Simulation summary

Crystal; Case; Functional; Remark; Result
m-HfO2(-111), initially bare, θ(HF) = 0.8 nm⁻²; 1.31 nm^2 surface supercell; r2SCAN+rVV10; a rebuilt layer, which a real surface needn't reach; "mean Bader charge before modification of surface O bonded to 1 H of the added atoms -1.25 e; mean Bader charge of surface O bonded to 1 added H, after modification -1.27 e; mean O–Hf back-bond length before modification, for back bonds that stay intact, surface O bonded to 1 of the added H 1.969 Å; mean bond distance from surface O carrying 1 added H to its back-bonded Hf neighbors, intact bonds, after modification 2.351 Å"
HBr/SiO2(0001) (α-quartz, 2.8 molecules nm⁻² adsorbed on the clean siloxane-bridged surface); 1.44 nm^2 surface supercell; r2SCAN+rVV10; a rebuilt layer, which a real surface needn't reach; "mean Bader charge before modification of surface Si bonded to 1 Br of the added atoms 3.35 e; mean Bader charge of surface Si bonded to 1 added Br, after modification 3.25 e; mean Si–O back-bond length before modification, for back bonds that stay intact, surface Si bonded to 1 of the added Br 1.607 Å; mean bond distance from surface Si carrying 1 added Br to its back-bonded O neighbors, intact bonds, after modification 1.611 Å"
initially unpassivated RuAl(110) with bromine adsorbed to an areal density of 16.0 atoms/nm²; 1.00 nm^2 surface supercell; r2SCAN+rVV10; "a rebuilt layer, which a real surface needn't reach; r2SCAN+rVV10's magnetism here may be an artefact"; "mean Bader charge before modification of surface Al bonded to 1 Br of the added atoms 1.72 e; mean Bader charge of surface Al bonded to 1 added Br, after modification 2.11 e; mean Al–Ru back-bond length before modification, for back bonds that stay intact, surface Al bonded to 1 of the added Br 2.574 Å; mean bond distance from surface Al carrying 1 added Br to its back-bonded Ru neighbors, intact bonds, after modification 2.564 Å"
Si(111), with one H on each top Si atom, after adsorbing 0.9 HCl per nm²; 1.15 nm² cell; r2SCAN+rVV10; a rebuilt layer, which a real surface needn't reach; "mean Bader charge before modification of surface Si bonded to 1 Cl of the added atoms 0.67 e; mean Bader charge of surface Si bonded to 1 added Cl, after modification 0.56 e; mean d(Si–Si) of intact back bonds, pre-modification, surface Si receiving 1 added Cl 2.346 Å; post-modification average Si–Si back-bond distance (unbroken bonds) at surface Si sites with 1 added Cl 2.343 Å"